Calculated properties

harmonic transition-state theory on optB88-vdW//rev-vdW-DF2 gives O–Si bond scission in adsorbed SiO on Mo(110) with an O precoverage of 10.7 × 10^14 cm⁻² (1.12 nm² of surface per periodic cell) (remark: the same calculation in rev-vdW-DF2 missed its lab check on clean surfaces' barriers; the layer has a lower arrangement that the search missed; the saddle has no imaginary mode on a rigid slab; the layer rearranges into a higher form than its reference, and a lower one may exist; any barrier to entering the layer is left out) a log10 of the reactive sticking coefficient at 300 °C, neglecting site blocking by the layer of 0.0.
transition-state theory on r2SCAN+rVV10 gives the reaction [C2H5O]* + Ru(EtCp)2 → EtCp* + [C2H5O]Ru(EtCp) (Ru(EtCp)2 = bis(ethylcyclopentadienyl)ruthenium) at a full inhibitor layer of ethanol (bound by EtOH + OH* → C2H5O* + H2O; 5.6 per nm²), less one molecule per cell, on Cu native-oxide surrogate, Cu2O(100) with 5.6 bridging OH per square nanometer (1.43 nm² periodic slab, gas held at 10 Pa) (remark: not checked against measurements; from a constrained structure, not a true saddle; the final products' energy is unknown; with estimated vibrations) a common logarithm of the net per-site reaction rate in s⁻¹ at 150 °C, competition from other reactions ignored of -44.4, a common logarithm of the net per-site reaction rate in s⁻¹ at 250 °C, competition from other reactions ignored of -36.0 and a common logarithm of the net per-site reaction rate in s⁻¹ at 350 °C, competition from other reactions ignored of -30.2.
B2GP-PLYP-D3(BJ)//ωB97X-D3(BJ) predicts that the gas-phase dissociative electron attachment e⁻ + SeHI → SeI + H⁻ (remark: not checked against measurements) has a thermochemical threshold Eth(0 K) of 2.33 eV.
LAK ΔSCF on r2SCAN geometries predicts that an O atom (neighbours Ga at 1.91 Å (which has 4 O), Ga at 1.91 Å (4 O), Zn at 2.08 Å (4 O), In at 2.31 Å (5 O)) in a-In–Ga–Zn–O with cation ratio In:Ga:Zn = 1:1:4 (quenched structure 2, no defects) (remark: not checked against measurements; a learned potential made the glass) has an O 1s XPS binding energy shift vs. the mean over O atoms in the defect-free film of 0.85 eV.